| Crystal | System | Functional | Remark | Energy spacing between the highest and second-highest valence bands at K [meV] | Interlayer electrostatic potential difference (top minus bottom, averaged over each layer's atoms) [mV] |
|---|---|---|---|---|---|
| SeWS/SWSe bilayer of Janus WSSe in the AbA BcB configuration | biaxial strain of +4%, stacking sequence read from the bottom up, capital letters denote anions | HSE06 on r²SCAN+rVV10 geometries | not checked against measurements | 72 | -67.5 |